We ran HSE06 on Ga3Al2P4Sb (space group R3m) and found that its conduction-band effective mass is 0.35 mₑ.
We ran MACE-MPA-0 (machine-learned potential) on RbBiOTe (space group R3m) and found that its elastic constant C<sub>11</sub> is -133.0 GPa, its elastic constant C<sub>12</sub> is 245.3 GPa, its elastic constant C<sub>13</sub> is 20.62 GPa, its elastic constant C<sub>33</sub> is 66.87 GPa and its elastic constant C<sub>44</sub> is 16.78 GPa.
When CaCsN<sub>3</sub>O<sub>6</sub> (space group R3) is calculated with PBEsol, the lowest Γ-point phonon frequency excluding acoustic modes (imaginary reported as negative) is 64.40 1/cm, the average high-frequency dielectric constant is 2.653, the mean long-wavelength refractive index is 1.629 and the double refraction (n<sub>e</sub> − n<sub>o</sub>) is 0.015.
We ran PBEsol on Na<sub>2</sub>AcLaSe<sub>4</sub> (sodium actinium lanthanum selenide) (space group P2/m) (remark: without LO-TO splitting) and found that its maximum zone-center phonon frequency (no LO-TO splitting) is 174 1/cm.
When ordered YSc<sub>0.5</sub>In<sub>0.5</sub>N<sub>2</sub> (space group Cmmm) is calculated with PBEsol (remark: doubtful), the static dielectric constant κ is 97.
When Au<sub>2</sub>BaSiTe<sub>3</sub>Se (space group P1) (-1.6% uniaxial strain along [100]) is calculated with PBEsol, the lowest Γ-point phonon frequency excluding acoustic modes (imaginary reported as negative) is 23.36 1/cm.
We ran LDA on HgAg<sub>2</sub>GeSe<sub>3</sub>Te (space group Cm) and found that its lowest Γ-point phonon frequency excluding acoustic modes (imaginary reported as negative) is 18.48 1/cm.
When ramsdellite TiO2 (space group Pnma) (at 20 GPa) is calculated with PET-OMAD-S (machine-learned potential), the lowest Γ-point phonon frequency excluding acoustic modes (imaginary reported as negative) is 144.1 1/cm.
When Cu<sub>2</sub>SnSb (copper tin antimonide) (space group R-3m) (on the lattice of Au2SnSb) is calculated with BEEF-vdW, the lowest Γ-point phonon frequency excluding acoustic modes (imaginary reported as negative) is 17.08 1/cm.
We ran HSE06 on Y3LiCu2 (space group P4/mmm) and found that its K<sub>0</sub> is 47 GPa.
We ran PBEsol on AlInTe2 (space group I222) and found that its atomic volume is 28 A^3/atom.
We ran MS-B86bl on CdPbCaO<sub>2</sub>ICl (space group Cm) and found that its conduction-band effective mass is 1.04 mₑ.
We ran r2SCAN on MnAlSi (manganese aluminum silicide) (space group I4mm) and found that its K<sub>0</sub> is 188 GPa.
When Sc3GaN (space group P63/mmc) is calculated with r2SCAN+D3(BJ), the density of states N(E) averaged over approximately E<sub>F</sub> ± 0.2 eV is 0.868 states/eV per atom.
When YSc<sub>3</sub>Pd<sub>4</sub> intermetallic (space group P4/mmm) is calculated with r2SCAN+rVV10, the density of states N(E) averaged over approximately E<sub>F</sub> ± 0.2 eV is 0.602 states/eV per atom.
When Sc4AlGa3 (space group Cm) is calculated with LDA, the atomic volume is 18 A^3/atom.
We ran PBEsol on ordered YOCl<sub>0.5</sub>Br<sub>0.5</sub> (space group P4mm) and found that its elastic constant C<sub>13</sub> is 29.07 GPa, its elastic constant C<sub>33</sub> is 15.29 GPa, its elastic constant C<sub>44</sub> is 24.58 GPa, its Poisson's ratio from the Hill-averaged bulk and shear moduli is 0.213, its polycrystalline longitudinal sound velocity is 3.761 km s⁻¹ and its aggregate shear-wave velocity V<sub>S</sub> is 2.271 km s⁻¹.
We ran r2SCAN on Ca<sub>2</sub>AuGa<sub>3</sub> intermetallic (space group Cm) and found that its formation energy is -0.7 eV atom⁻¹.
When TaAlB<sub>4</sub> (tantalum aluminum boride) (space group P6/mmm) is calculated with MACE-MPA-0 (machine-learned potential), the atomic volume is 9 A^3/atom.
We ran r2SCAN-L on Na<sub>2</sub>AuF (sodium gold fluoride) (space group R-3m) and found that its atomic volume is 16 A^3/atom.
When LuRhPtAu intermetallic (space group Pmmm) is calculated with PBEsol (remark: without LO-TO splitting), the maximum zone-center phonon frequency (no LO-TO splitting) is 177 1/cm.
When Hf<sub>3</sub>ZrO (hafnium zirconium oxide) (space group Pm-3m) is calculated with vdW-DF3-opt1, the K<sub>0</sub> is 148 GPa.
We ran PBEsol on Sr<sub>2</sub>TiPbO<sub>6</sub> (strontium titanium lead oxide) (space group C2/m) and found that its static dielectric constant κ is 45.
When Gd<sub>2</sub>AsN (space group P4/mmm) is calculated with PBEsol, the atomic volume is 20 A^3/atom.